Nb2N (space group P-31m), Ti migration by the vacancy mechanism, on Nb's site, paired with a vacancy of Nb | DFT-r2SCAN (remark: not checked against measurements; activation energies built on it missed their lab check) | migration energy in the (001) plane: 3.12 eV | upper limit on the migration energy for diffusion in all three dimensions: 3.61 eV | E_saddle,max (solute hops) − E_min (solute–vacancy pair): 2.76 eV